Calculated properties

Task: estimate the LDA result for tetragonal AuGaSe₂ (P4₂/m, No. 84) (+2% biaxial strain in the (110) plane).
Answer: energy relative to the unstrained cell 2.759 meV/atom and mean in-plane stress, positive in tension 0.869 GPa

Task: estimate the PBEsol result for tetragonal YScAl₂N₄ (P4/mmm, No. 123).
Answer: volume 11.0 Å³ per atom